First-principles data

compound  symmetry  method  cell volume per atom [Å^3/atom]
Cs₂AgCuBr₆  I4/mmm  PET-MAD-S 1.6+D3(BJ) (machine-learned potential)  30.7